Computed values

crystal, space group, system, functional, remark, result
ZrNi2Si, P63/mmc, "(10-10) surface, 3.4 Å film", r2SCAN+rVV10, -, surface energy 2.95 J/m²
Ba3NbFe2O9, P-3m1, "neutral V_{Fe}, supercell of 30 atoms", DFT (PBEsol), "doubtful: the average over energy may be far from the value at the Fermi level itself, and can even change the other way", density of states within about 0.4 eV of the Fermi level 0.182 states/eV per atom; spin polarisation near the Fermi level 5.93 %
ordered Cs0.5K0.25Rb0.25Mg0.5Cd0.5Sb, Fmm2, -, SCAN, -, formation energy -0.57 eV per atom
ordered Ga0.75Al0.25P0.75Sb0.25, R3m, "neutral V_{P} (next to 4 Ga), supercell of 32 atoms", DFT (r2SCAN), "doubtful: the moment doesn't fit the electron count, so bands are partly filled on this k-mesh", net spin moment of the cell 0.556 μB; largest spin moment on one atom 0.087 μB